Task: estimate the DFT (LDA) result for tetragonal Mn2PbGeO6 (space group P4mm, No. 99).
Answer: volume 11 Å³ per atom

Task: estimate the PET-OMat-S (machine-learned potential) result for monoclinic Co2Pt3Ni intermetallic (space group C2/m, No. 12) (-1% biaxial strain in the (001) plane).
Answer: volume 13 Å³ per atom

Task: estimate the MACE-MPA-0 (machine-learned potential) result for hexagonal TiCo6SiGe5 (space group P6mm, No. 183).
Answer: volume 13 Å³ per atom

Task: estimate the PET-OMat-S (machine-learned potential) result for monoclinic Na2CoRuO4 (sodium cobalt ruthenium oxide) (space group C2/m, No. 12) (+1.6% biaxial strain in the (100) plane).
Answer: volume 11 Å³ per atom